- FeSb2Se4 (C2/m, No. 12): r2SCAN+rVV10 volume 25.3 Å³ per atom